DFT results

With optB86b-vdW, we obtain for NbHg2 in I4/mmm a net magnetization of 0.0 μ_B/atom.